Os2 Pb1 Ti1 (space group Fm$\bar{3}$m, No. 225) / PET-MAD-S 1.6 (machine-learned potential) / longitudinal sound velocity v$_{l}$ (polycrystalline): 4.673 km s⁻¹ / polycrystalline shear wave velocity: 2.655 km s⁻¹ / Debye temperature from elastic constants: 346.1 K
Hf5 S6 Ti1 (space group P$\bar{6}$2m, No. 189) / DFT-PBEsol / longitudinal sound velocity v$_{l}$ (polycrystalline): 5.572 km s⁻¹ / polycrystalline shear wave velocity: 3.262 km s⁻¹ / Debye temperature from elastic constants: 424.7 K
Hf5TiMo2Ga4 (space group Cm) / DFT-PBEsol / longitudinal sound velocity v$_{l}$ (polycrystalline): 4.543 km s⁻¹ / polycrystalline shear wave velocity: 2.414 km s⁻¹ / Debye temperature from elastic constants: 310.2 K
Ag1 Pd1 Ti6 (space group Pm$\bar{3}$, No. 200) / PET-OMAD-S (machine-learned potential) / longitudinal sound velocity v$_{l}$ (polycrystalline): 5.545 km s⁻¹ / polycrystalline shear wave velocity: 2.942 km s⁻¹ / Debye temperature from elastic constants: 389.2 K